Within DFT (PBEsol), LaYRu4Si4 (Cmmm) is found to have an average nearest-neighbor distance around Y (CN = 18) of 3.239 Å.